compound	system	theory	remark	calculated mean energy of the minority-spin Bi s level in the gap (above the valence band edge) [eV]	calculated bottom of the minority-spin Bi s level in the gap (above the valence band edge) [eV]	calculated top of the minority-spin Bi s level in the gap (above the valence band edge) [eV]	filling of the minority-spin Bi s level in the gap [%]	share on Bi of the minority-spin Bi s level in the gap [%]
P42/mnm SnO$_2$ with [Bi_Sn] = 1.1×10²¹ cm⁻³ (4.17% of Sn sites)	neutral dopants arranged periodically, fixed undoped r2SCAN cell, without spin-orbit interaction	TASK on r²SCAN geometries	not checked against measurements; its carriers are neither clearly free nor bound	2.18	1.87	2.27	0.0	32